When V_N near the Si3N4/Al0.25Ga0.75N interface on the polar faces of Al0.25Ga0.75N (interface 2, Al0.25Ga0.75N (000-1) (N face)/amorphous Si3N4, d = 2.3 Å into the Si3N4, site bonded to 3 Si atoms) is calculated with HSE06 hybrid DFT (remark: one site in one model; a metastable level; the glass itself may hold the carrier; a nearby site is lower; a lower state of another sort isn't counted; the defect moves or rebonds away from this site; this method missed its lab check), the E_T,vert(0→+1) − E_V(Al0.25Ga0.75N) is 1.74 eV, the reorganisation energy released in charge state +1 after vertical charge transition from 0 is 1.31 eV and the ΔQ between the relaxed geometries of charge states +1 and 0 is 3.1 amu^½ Å.